Calculated properties

We ran r2SCAN on a neutral vacant sulfur site (Va_S) in chalcopyrite copper indium sulfide (I-42d, no. 122) (under sulfur-rich conditions) and found that its formation enthalpy is 2.2 eV. We ran HSE06 on aluminum-site boron paired with aluminum-site zirconium (B_Al–Zr_Al) in wurtzite aluminum nitride (P63mc, no. 186) and found that its (+2/+1) thermodynamic transition level above the valence band edge is 0.23 eV, its (+2/+1) thermodynamic transition level below the conduction band edge is 5.37 eV, its (+1/0) thermodynamic transition level above the valence band edge is 4.32 eV, its (+1/0) thermodynamic transition level below the conduction band edge is 1.28 eV, its (0/-1) thermodynamic transition level above the valence band edge is 5.04 eV and its (0/-1) thermodynamic transition level below the conduction band edge is 0.56 eV. We ran r2SCAN+rVV10 on monoclinic Co2NbTe3 (P21/m, no. 11) and found that its net magnetisation M of the isolated layer is 0.61 μB per formula unit, its layer thickness between outermost atomic planes is 3.82 angstrom, its d_interlayer (bulk) is 6.91 angstrom and its shortest interatomic distance between layers is 3.88 angstrom. When the (100) surface of Ta3O7F (Cmmm) (ending in 2 O over Ta3O3F) is calculated with r2SCAN, the E_surf is 0.6 J m⁻². When indium-site zinc paired with a hydrogen interstitial (Zn_In–H_i) in c-indium oxide is calculated with HSE06 (remark: shallow levels aren't counted), the highest stable charge state q_max is 1 e and the minimum stable charge is 0 e. When monoclinic Cu2Al2TeSe3(1 1 0) surface (C2, no. 5) (top layer Cu, then Se and, on the other side, top layer Se, then Al) is calculated with r2SCAN, the γ_avg is 0.47 J m⁻² and the average tensile surface stress (τ11 + τ22)/2 is -0.3 N/m. When orthorhombic BaVO3Cl(1 0 1) surface (Pnma, no. 62) (top layer Cl, then Ba, from the bulk band edges) is calculated with r2SCAN, the E_vac − E_CBM is 4.6 eV. When BaMnAsF (P4/nmm) is calculated with r2SCAN, the energy above hull (E_hull) is 0.0 meV/atom, the atomization energy per atom is 4.48 eV/atom and the density is 5.44 g/cm3.